Crystal & Symmetry & Method & Remark & Result \\
\hline
GaCaBaF7 & No. 13 & r2SCAN & - & Ga quadrupolar coupling constant CQ (absolute value) 5.23 MHz; highest NQR transition frequency for Ga 2.88 MHz \\
La8Ir4In & C2/m & r2SCAN & metallic, and in good metals electrons carry most of the heat & B/G ratio 3.16; speed of sound (longitudinal) 2.86 km/s; transverse elastic wave velocity vt 1.35 km/s; mean acoustic wave velocity 1.52 km/s; T_Debye 144 K; κL,min 0.31 W/m·K \\
Fe3BO3F3 & No. 176 & r2SCAN+U & - & per-atom electron population of the occupied F(2p) states 5.7; F 2p-band center vs. VBM (occupied states) -5.48 eV \\
C9H16B10O & No. 2 & r2SCAN+rVV10 shifted to the HSE06 gap & - & refractive index at 589 nm at 50° to the c axis 1.72; index of refraction for a-polarized light (589 nm) 1.87; refractive index at 589 nm at 40° to the c axis 1.93 \\
Ag3Cd4 & Immm & r2SCAN & - & CIE L* 88; a* value 3; colour coordinate b* -1; CIELAB chroma C* 3 \\
WTi7N8 & No. 225 & r2SCAN & - & ε″ (interband, 3 eV) 2.2; ε″ (interband, 5 eV) 5.3 \\
Tl2Te3O7 & No. 2 & r2SCAN & - & shear elastic modulus 14.7 GPa; Young modulus 36.5 GPa; Poisson coefficient 0.24; crystal density 6.77 g/cm3; bulk modulus of elasticity 22.2 GPa; universal anisotropy 1.6 \\
BiSF & No. 186 & r2SCAN & - & B/G ratio 2.83; speed of sound (longitudinal) 3.30 km/s; transverse elastic wave velocity vt 1.62 km/s; mean acoustic wave velocity 1.82 km/s; T_Debye 194 K; κL,min 0.47 W/m·K \\
Ba6Te5S & C2/m & r2SCAN+rVV10 & - & bulk modulus B 34 GPa \\
InNaRb2I4 & No. 10 & r2SCAN+rVV10 shifted to the HSE06 gap & - & direct optical absorption onset E_onset at 1 μm⁻¹ 3.56 eV; calculated absorption onset relative to the band gap 0.18 eV; direct optical absorption onset E_onset at 10 μm⁻¹ 3.94 eV; direct optical absorption coefficient α at λ = 589 nm 0.00 per μm; ideal PCE at 0.5 μm absorber thickness (direct transitions only) 1.0 % \\
PdNb14Ta & No. 65 & r2SCAN & - & real dielectric function ε1(633 nm) -11; imaginary permittivity ε″ at 633 nm 24 \\
Pt2CuAg & R-3m & r2SCAN & - & width of the hyperbolic frequency range 0.00 eV; avg. Im ε_inter for λ from 800 to 2500 nm 34 \\
Mn2Sr3O6 & No. 167 & r2SCAN+U & - & mh (∥ ab) 10 m_e; mh* along c 2.0 m_e \\
NdRbTeSe & No. 160 & r2SCAN+rVV10 & - & mh (∥ ab) 0.46 m_e; mh* along c 3.1 m_e \\
MgSc6Se8 & Fm-3m & r2SCAN & - & ΔHf -1.84 eV per atom \\
Rh4Sr3Ge4 & No. 71 & r2SCAN & - & DOS at EF 0.41 per eV per atom \\
GaHf2Sb3 & No. 115 & r2SCAN & - & wavelength at the reflectance minimum 560 nm; reflectance at the dip minimum 43 % \\
potassium dimolybdate & No. 2 & r2SCAN & - & splitting of the top two valence bands 0.01 eV \\
RuAg3Br6Cl2 & No. 12 & r2SCAN+rVV10 & - & shortest Ru–Br bond length 2.48 angstrom; shortest Ag–Cl bond length 2.53 angstrom \\
MnLiTeO6 & No. 149 & r2SCAN & - & resistivity–mean free path product along the worst axis 51.3 ×10⁻¹⁶ Ω m²; transport spin polarisation 100 % \\
Au2MgCa8 & No. 12 & r2SCAN & - & R(450 nm) 63 %; R(550 nm) 70 %; R(633 nm) 70 %; R(650 nm) 71 % \\
Ga3MoTi5 & No. 193 & r2SCAN & - & ΔHf -0.43 eV per atom \\
Bi3AlS6 & Cmc21 & r2SCAN+rVV10 & - & energy above the ground-state hull 36 meV per atom; E_coh 3.60 eV per atom; crystal density 5.77 g/cm3; formation energy E_f calculated with spin–orbit coupling (SOC) -0.515 eV per atom \\
Ga2InBr8 & No. 12 & r2SCAN+rVV10 & - & effective mass of conduction electrons along a direction inclined 7° to the reciprocal lattice vector a* 1.9 m_e; electron effective mass along b 10 m_e; conduction-band effective mass at 7° from the c axis 13 m_e \\